At the AM05 level, V5W3Pd4 (I4mm) (I4mm order with 50% unlike pairs) shows a near-Fermi-level density of states (DOS, window half-width ≈ 0.4 eV) of 0.825 states/eV per atom.
At the PBEsol level, CaCo3CuB (No. 191) (-0.75% biaxial strain in the (0001) plane) shows a near-Fermi-level density of states (DOS, window half-width ≈ 0.4 eV) of 1.106 states/eV per atom, a spin polarisation near the Fermi level of -59.78 %, a largest atomic spin magnetic moment of 0.861 Bohr magnetons, an E(ε) − E(0) of 0.775 meV/atom and a half-trace of the in-plane stress tensor (compression negative) of -1.533 GPa.